Simulation summary

- a 5-atom W cluster on bare β-Si3N4(0001), lowest form found, unreacted with the surface: rev-vdW-DF2 (remark: the same calculation in r2SCAN+rVV10 missed its lab check; rests on an intact structure that is metastable against reacting with the surface; the surface is metastable, as it has a lower form; the flat form isn't level) energy required to break up into separate 3- and 2-atom clusters on the surface -0.98 eV
- GaEt3 adsorbed on bare amorphous InGaZnO4, coverage 0.86 per nm², intact: RPBE-D3//r²SCAN+rVV10 (remark: not checked against measurements; partly dissociated, with a bond stretched by over 18%; one small patch, and a learned potential made the glass; at best metastable, as a reacted form is lower in r2SCAN+rVV10) adsorbate binding energy Eb (more negative = stronger binding) -1.61 eV
- clean (0001) surface of ruthenium in comparison with amorphous TiO2 bearing 4.1 OH per square nanometer, initial uptake of (benzene)(1,3-cyclohexadiene)ruthenium with no inhibitor, precursor at 10 Pa: transition-state theory on optB88-vdW//r²SCAN+rVV10 (no better than guessing on published processes) (remark: r2SCAN+rVV10 missed its lab check on sticking probabilities; first steps on ideal surfaces, not a film's selectivity; one patch of a glass that a learned potential made; the limits are for a further step that takes 1 s or no time; this approach missed its lab check on selectivity; uptake on Ru(0001) may be too high; uptake on TiO2 may be too low) lower limit of log_10[R_uptake(Ru(0001))/R_uptake(TiO2)] at 150 °C 0.0, lower limit of log_10[R_uptake(Ru(0001))/R_uptake(TiO2)] at 250 °C 0.0, lower limit of log_10[R_uptake(Ru(0001))/R_uptake(TiO2)] at 350 °C 0.2, orders of magnitude by which uptake on Ru(0001) is faster than on TiO2 at 150 °C, upper limit 1.6, orders of magnitude by which uptake on Ru(0001) is faster than on TiO2 at 250 °C, upper limit 5.1, orders of magnitude by which uptake on Ru(0001) is faster than on TiO2 at 350 °C, upper limit 7.4
- orthorhombic TlAu5K3 (Imma, no. 74), r2SCAN structure, axes a < c < b: HSE06 (ρ₀λ)_a, constant mean free path 31.2 ×10⁻¹⁶ Ω m², (ρ₀λ)_b, constant mean free path 54.5 ×10⁻¹⁶ Ω m², (ρ₀λ)_c, constant mean free path 43.9 ×10⁻¹⁶ Ω m², ρλ product (constant mean free path, from the direction-averaged conductivity) 41.0 ×10⁻¹⁶ Ω m²
- W_Si at the (112)[1-10] symmetric tilt grain boundary in C11b MoSi2, one solute atom per 0.82 nm²: r2SCAN (remark: not checked against measurements) ΔW_sep per solute atom (Rice-Wang), solute at the most stable site of either fracture surface, negative for embrittlement 0.08 eV, areal change in separation energy caused by the solute, for the most favorable site on either fracture surface 0.02 J/m2, ΔE_seg,surf vs substitutional site in bulk MoSi2, most stable site on either fracture surface, negative if bound -2.44 eV
- O⁻ production by DEA to gas-phase AsO2Cl with AsOCl as the neutral fragment: ωB97M-V//ωB97X-D3(BJ) (remark: not checked against measurements) thermodynamic threshold (T = 0 K) 1.19 eV
- zinc blende SiGe, Fe on the Si site, an ordered alloy, net spin 4 μB at charge 0 and 5 μB at charge -1: HISS (remark: the spin is unsure; such values missed their lab check) vertical emission energy for radiative electron capture at charge state 0 1.05 eV, vertical optical ionization energy, electron to the conduction band, initial charge state -1 1.16 eV, vertical luminescence energy for valence-band hole capture, initial defect charge -1 0.19 eV, E_opt (vertical), hole photoionization to the valence band from charge 0 0.30 eV
- otherwise H-covered Si(110), band of the bend of SiH bonded to three Si (4 modes per cell) at the reacting site before the step SiH2Cl2(g) → SiHCl2* + H* (at two bonded surface atoms (bare Si and bare Si)), 1.3 nm² cell: r²SCAN+rVV10 position of the band's lowest-lying mode in the harmonic approximation 606 cm^-1, highest harmonic frequency in the band 650 cm^-1
- pristine W(110), reaction Hf(NMe2)4 → Hf(NMe2)3* + NMe2* (Hf(NMe2)4 = tetrakis(dimethylamido)hafnium) at a full inhibitor layer of ethanethiol (bound by EtSH → C2H5S* + ½ H2; 6.1 per nm²), 1.48 nm² cell: r²SCAN+rVV10 (remark: not checked against measurements; from a constrained structure, not a true saddle; the inhibitors move aside, over an unknown barrier) apparent activation energy relative to the separated reactants 3.15 eV, activation energy from the adsorbed state 3.70 eV, change in transition-state energy on inhibition, inhibited minus uninhibited, most favourable site on each surface 6.73 eV
- Pca2_1 HfO2 (111) slab in vacuum (5 cation layers), polar axis c, with 4 H2O taken up on each face per 45 Å² cell: r²SCAN+rVV10 (remark: the same calculation in HSE06 missed its lab check; some molecules are loosely bound and turn easily; sensitive to the arrangement of H; the k-mesh can miss a band edge) ionization energy from the bulk VBM at the positive polar surface 4.99 eV, ionisation potential from the bulk valence band maximum at the negatively polarised face 6.74 eV
- Sr3Ti2O7:Pb (Ruddlesden-Popper structure, 2 Pb in place of Sr per 2 f.u.), lowest arrangement found, stress-free, space group P-1, the ideal Ruddlesden-Popper cell's axes a ≤ b: PBEsol (remark: the same calculation in PBEsol on the r2SCAN+rVV10 structure missed its lab check) optical dielectric constant along the a axis 6.42, ε∞ (E ∥ b) 6.22, optical-frequency dielectric constant for E ∥ c 6.11
- rock salt InTe: PBEsol + Boltzmann transport with electron-phonon scattering (remark: the same calculation in r2SCAN missed its lab check on Hall coefficients for a constant mean free path; without dispersion, so weakly bound layers or chains may lie too far apart; the phonons aren't converged) ordinary low-field Hall coefficient RH at 295 K (negative for electrons) -3.28 ×10⁻¹⁰ m³/C, phonon-limited Hall mobility μH at 295 K 18 cm²/Vs